Simulation summary

With r2SCAN+rVV10, we obtain for F-43m SiC(110) on F-43m BP(110) (remark: this method missed its lab check) a band offset CBM(SiC) − CBM(BP) of -1.25 eV.
With r2SCAN+rVV10, we obtain for the cubic ZnTe (100)/cubic CdSe (100) interface, lattice match 3 (remark: this method missed its lab check) a band offset CBM(ZnTe) − CBM(CdSe) of 1.51 eV. Measurements on the interface of ZnTe with CdSe find a conduction band offset of 1.35 eV (ZnTe's edge is the higher, film).
With r2SCAN+rVV10 with dielectric-dependent hybrid r2SCAN band edges, we obtain for the tetragonal CuAlSe₂ (110)/tetragonal CuInS₂ (110) interface, lattice match 2 (remark: this method missed its lab check) a band offset CBM(CuAlSe₂) − CBM(CuInS₂) of 1.27 eV.
With r2SCAN+rVV10 with dielectric-dependent hybrid r2SCAN band edges, we obtain for the cubic GaAs (110)/tetragonal CuGaSe₂ (110) interface (remark: this method missed its lab check) a band offset CBM(GaAs) − CBM(CuGaSe₂) of 0.22 eV.
With r2SCAN+rVV10, we obtain for F-43m CdSe(100) on F-43m CdS(100), fit 2 (remark: this method missed its lab check) a band offset CBM(CdSe) − CBM(CdS) of -0.10 eV.
Calculations on the cubic GaAs (110)/cubic ZnSe (110) interface with r2SCAN+rVV10 (remark: this method missed its lab check) yield a band offset CBM(GaAs) − CBM(ZnSe) of 0.01 eV. Experiment gives the interface of ZnSe with GaAs a conduction band offset of 0.26 eV (in size, (001) face, ZnSe on GaAs(001), Zn-rich interface, photoemission).